First-principles data

Q: What does ωB97X-D3(BJ) give for the gas-phase proton-transfer reaction Ga(C2H5)F2 + HF → GaF3 + C2H6?
A: The molar reaction entropy ΔrS at T = 298 K and p = 1 bar is -8.2 J/(mol K) and the change in zero-point energy on reaction is 6.2 kJ/mol.

Q: What does harmonic transition-state theory on rev-vdW-DF2 give for the elementary step WOF4* → WF4* + O* on the Si termination of tetragonal WSi2(112) at 18.5 nm⁻² W precoverage (A = 1.24 nm²) (remark: this method missed its lab check on clean surfaces' barriers; the barrier may be too high, as the path starts above the reactants' lowest state; the surface itself rearranges; the layer is metastable; may be too fast, as any rise to the separated fragments isn't counted; further bonds break past the saddle)?
A: The log10 of the probability of reaction per surface impingement from the gas at 300 °C is 0.0.

Q: What does r2SCAN ΔSCF on r2SCAN+rVV10 geometries give for a C atom (in C7H9; bonded to H and 2 C, and to Ru of the surface; one of 4 alike) of the adsorbed product of the step Ru(EtCp)2 → Ru(EtCp)* + EtCp* on bare Ru(0001) (coverage 0.99 per nm²) (remark: its lab check passed, but had no case like this; the product may have lower forms)?
A: The C 1s core-level binding energy (CLBE, Fermi-level reference, aligned to one measured peak) is 284.01 eV.

Q: What does harmonic transition-state theory on r2SCAN+rVV10//rev-vdW-DF2 give for the reaction AlHI* → AlH* + I* on Al-terminated D023-ZrAl3(110) (remark: the same calculation in rev-vdW-DF2 missed its lab check on barriers)?
A: The log10 of the forward rate coefficient in s⁻¹ at 200 °C is 12.0, the log10 of the forward rate coefficient in s⁻¹ at 300 °C is 12.2, the log10 of the forward rate coefficient in s⁻¹ at 400 °C is 12.3 and the log10 of the reverse rate constant in s⁻¹ at 300 °C, per site at unit coverages is 10.0.

Task: estimate the PBEsol result for hexagonal Hf (P6_3/mmc, hexagonal) (pure shear stress on the (0001) plane in the [1-100] direction).
Answer: shear force per unit deformed area at 15.8% shear strain 5.45 GPa, shear force per unit deformed area at 17.5% shear strain 5.33 GPa and shear force per unit deformed area at 21% shear strain -0.49 GPa

Q: What does r2SCAN+rVV10 give for the reaction Al-N + CH3OH → Al-OCH3 + H-N of one molecule with one Al-N bond in AlN (amorphous) (at one 1.9 Å bond picked for a low transition state, with the attacked Al bonded to 4 N, and the leaving N to 5 Al at angles of 85°, 96°, 104° and 133° to the bond) (remark: barely checked against measurements; a learned potential made the glass; other bonds change too; probably about 0.2 eV too low, to judge by coupled cluster on molecules; the search is unsure in glasses with a metal; the attacked bond doesn't fully break)?
A: The transition state energy ETS (referenced to the free gas and pristine glass) is 2.71 eV.

Q: What does r2SCAN on HSE06 geometries give for an In_Zr center in monoclinic ZrO2 (P2_1/c, monoclinic) (charge +1, spin 1, about C1 symmetry, nucleus: In with 6 O at 2.08 to 2.34 Å, part of the defect, 2.21 Å from the atom with the most spin) (remark: a lower, rearranged state exists; the isotropic part lacks core polarization)?
A: The A_iso(¹¹⁵In) is -103 MHz and the anisotropic ¹¹⁵In hyperfine interaction constant b (A∥ = a + 2b) is 1.44 MHz.

Q: What does r2SCAN give for a Ga atom (bonded to 4 O; 2.96 Å from the defect) at an O vacancy holding one H (charge +1; as H on metal; the missing O was bonded to 3 Ga; nearest metals Ga at 1.7 Å, Ga at 2.1 Å, Ga at 3.0 Å, Ga at 3.0 Å and Zn at 3.1 Å) in a-Ga-Zn-O (cation ratio Ga:Zn = 2:1) (remark: not checked against measurements; a learned potential made the glass; without the cell's charged background, about 0.2 eV higher per unit of positive charge; with the core hole its sign may differ)?
A: The initial-state contribution to the Ga 1s binding energy shift from the average over Ga atoms in the defect-free film is 0.66 eV and the defect-induced initial-state shift in the Ga 1s binding energy of the same atom is 0.04 eV.

Task: estimate the r2SCAN + a Boltzmann size-effect model result for tetragonal LaCu2Si2 (I4/mmm, tetragonal) ((001) single crystal, transport along [100], fully diffuse surface scattering (p = 0)) (remark: not checked against measurements; its bulk resistivity comes from a calculation that missed its lab check).
Answer: 295 K resistivity of a square nanowire, 5 nm × 5 nm cross-section 48.6 micro-ohm cm, 295 K resistivity of a square nanowire, 10 nm × 10 nm cross-section 30.5 micro-ohm cm and 295 K resistivity of a square nanowire, 20 nm × 20 nm cross-section 21.3 micro-ohm cm

Q: What does RPBE ΔSCF on r2SCAN+rVV10 geometries give for a surface Si atom (bonded to 3 Co and 3 Si, and to N of the adsorbate; 0.1 Å below the adsorbate-free surface's top heavy atom) beside intact adsorbed benzotriazole on clean Si-Co-Si trilayer-terminated CoSi2(111) (coverage = 0.91/nm2) (remark: its lab check passed, but had no case like this)?
A: The Si 2p3/2 core-level binding energy (CLBE, Fermi-level reference, aligned to one measured peak) is 99.77 eV and the silicon 2p3/2 core-electron binding energy shift (ΔCEBE) from the same level in the substrate is 0.28 eV.

Task: estimate the rev-vdW-DF2 result for adsorbed Si2Cl6 on CoSi(100) (mixed Co/Si termination, PF3 precoverage 3.4 nm⁻²) (A = 1.17 nm²) (remark: this method missed its lab check on clean surfaces; an adsorbed state may be short-lived).
Answer: coverage-induced change in adsorption energy from the clean surface (positive if weaker) 0.69 eV

Q: What does r2SCAN give for the Ga_In-Zr_In associate in bixbyite In2O3 (Ia-3, cubic) (charge +1, on the In site with 6 O at 2.18 Å and the In site with 6 O at 2.13 to 2.23 Å, atom: Zr with 6 O at 2.07 to 2.20 Å, part of the defect)?
A: The ground-state partial charge on zirconium from Bader analysis is 2.65 e.

Q: What does RPBE on rescaled rev-vdW-DF2 geometries give for P migration (inward) at TaSi2(10-12) (Si termination) (1.0 P/nm², most stable site at depth ≤ 2.15 Å → most stable site at 2.15–4.3 Å depth) (remark: not checked against measurements; a host atom moved far off its site; metastable, as a structure with a displaced host atom lies over 1 eV lower; a lower route may have been missed; the saddle leads to a state with a displaced host atom; not the effective barrier, as the route passes a lower minimum that would trap the atom)?
A: The transition-state energy relative to the initial state, excluding zero-point energy is 1.28 eV.

Task: estimate the optB88-vdW//rev-vdW-DF2 result for Ir(cyclo[CCHCHCHCH]) adsorbed on Ir(100) (remark: the same calculation in rev-vdW-DF2 missed its lab check; an adsorbate's ring lies on the surface, and has nearly left its metal).
Answer: formation energy with Ir(s), CH4(g) and H2(g) as reference states 4.78 eV

Q: What does HSE06 give for the Be_Si-Mg_Si associate in 4H-SiC (h-site Si next to h-site Si, N↑ − N↓ equivalent to 1 μB with defect charge -1 and 0 μB with defect charge -2, not the ground-state form but a metastable one at charge -2) (remark: the spin is unsure)?
A: The transition level ε(-/2-) measured from the VBM is 1.13 eV and the transition level ε(-/2-) measured down from the CBM is 2.01 eV.

Task: estimate the PBEsol (partly with r2SCAN force constants) + T-matrix and Boltzmann transport result for Si on Ga's site in ZnInGaO4 (R3m) (ordered model, charge +1, no free-carrier scattering, 1e20 defects/cm³) (remark: the same calculation in r2SCAN missed its lab check on dopants that give free carriers; the defect's scattering is probably a little low; the real, disordered material conducts heat much less well).
Answer: phonon thermal conductivity parallel to the c-axis at T = 300 K 16.1 W m⁻¹ K⁻¹

Q: What does r2SCAN give for an O atom (neighbours Zn at 2.10 Å (which has 4 O), In at 2.11 Å (4 O), In at 2.11 Å (6 O), In at 2.32 Å (6 O); 2.59 Å from the defect) at interstitial H (charge -1; as H on metal; nearest metals Zn at 1.9 Å, In at 2.0 Å, Zn at 2.1 Å, Zn at 2.8 Å and In at 3.3 Å) in a-In-Zn-O (cation ratio In:Zn = 2:1) (remark: not checked against measurements; a learned potential made the glass; usually not the lowest form at this charge; without the cell's charged background, about 0.2 eV higher per unit of positive charge; with the core hole its sign may differ)?
A: The initial-state contribution to the O 1s binding energy shift from the average over O atoms in the defect-free film is -0.28 eV and the defect-induced initial-state shift in the O 1s binding energy of the same atom is -0.43 eV.

Task: estimate the PBEsol ΔSCF on HSE06 geometries result for a Ga atom (bonded to 3 N at 1.88 to 1.89 Å; 2.4 Å from the defect's centre; 1.2 Å into the GaN from the interface at the Ga face (0001) of GaN) at an O vacancy (charge +2; 1.1 Å into the amorphous Al2O3 from the interface at the Ga face (0001) of GaN) in a stack of Al2O3/GaN(0001) interface (remark: atoms' shifts narrowly missed their lab check; one small model of the interface; the glass has partly ordered; includes a wider rearrangement of the stack).
Answer: shift in the gallium 2p core-electron binding energy from its mean inside the pristine GaN 1.39 eV, Ga 2p core-level shift in the initial-state approximation, relative to the average for atoms inside the GaN in the absence of the defect 1.39 eV and final-state contribution to the Ga 2p binding-energy shift relative to the mean line inside defect-free GaN 0.00 eV

Q: What does PBEsol on rescaled r2SCAN geometries give for P trapped at a vacancy of Ti in TiSi (Pnma) (P next to 2 Si and 6 Ti, one Si atom moved from its own site to a site of Ti) (remark: not checked against measurements)?
A: The ZPE-uncorrected E_bind(P_i–vacancy) with attraction taken as positive is 2.94 eV and the P–vacancy binding energy (relative to interstitial P, positive for attraction, with r2SCAN ZPE correction) is 2.95 eV.

Q: What does r2SCAN ΔSCF on r2SCAN+rVV10 geometries give for a surface Zn atom (bonded to 4 O; 1.3 Å below the adsorbate-free surface's top heavy atom; one of 2 alike) beside intact adsorbed AlCl3 on (0001)-oriented wurtzite-phase ZnO, surface-hydroxylated to 5.6 bridging OH groups/nm² (coverage = 0.92/nm2) (remark: its lab check passed, but had no case like this; the slab has an unscreened polarization field; partly dissociated, with a bond stretched by over 18%; the slab's own field lowers the top's lines by roughly 0.2 eV against the substrate's; at best metastable, as a reacted form is lower; a bond of the surface opens)?
A: The zinc 2p3/2 core-electron binding energy shift (ΔCEBE) from the same level in the substrate is 0.62 eV and the Zn 2p3/2 CLS in the initial-state approximation, relative to the substrate peak is 0.39 eV.

Task: estimate the r2SCAN result for an O atom (bonded to 2 In, 1 Ga and 1 Zn; 3.35 Å from the defect) at interstitial H (charge +1; as a hydroxyl; nearest metals Ga at 2.7 Å, Ga at 2.7 Å, In at 2.8 Å, In at 2.8 Å and In at 3.0 Å) in amorphous indium gallium zinc oxide with an atomic ratio of In:Ga:Zn = 4:1:1 (remark: such values missed their lab check; a learned potential made the glass).
Answer: ¹⁷O NMR quadrupolar coupling parameter C_Q 2.03 MHz and quadrupole asymmetry parameter η 0.66

Task: estimate the r2SCAN+rVV10 result for the reaction Ga(C2H5)3(g) → Ga(C2H5)2* + C2H5* (dissociative adsorption; Ga(C2H5)2 goes to the N atom and C2H5 to the In atom) at two bonded surface atoms (bare In and bare N) on clean (11-20) face of InN (surface supercell of 1.40 nm²) (remark: this method missed its lab check on barriers).
Answer: activation energy from the adsorbed state 0.31 eV, apparent activation energy (TS relative to the separated reactants) -2.10 eV and backward reaction barrier 0.40 eV

Q: What does rev-vdW-DF2 give for CCHCHO(ads) → CCHCO(ads) + H(ads) on the Pt(111) surface?
A: The C–H distance in the transition state, breaking bond is 1.50 angstrom, the magnitude of the imaginary frequency at the transition state in the rigid-slab approximation is 641 cm⁻¹, the net Bader charge of the adsorbate at the transition state is -0.17 e and the zero-point energy contribution to the forward activation barrier is -0.16 eV.

Task: estimate the r2SCAN molecular dynamics result for the Si PKA in SiO2 (α-quartz lattice, atom bound to 4 O, 180-atom simulation cell, 0 K, knocked away from a bonded neighbour about 3° from that bond line, 66° off the closest bond direction, 68° off the c axis, line passing 1.4 Å from the Si atom 4.7 Å in front) (remark: this method missed its lab check in oxides; a lower window of damage may have been missed).
Answer: Ed (any lasting lattice damage) 37.4 eV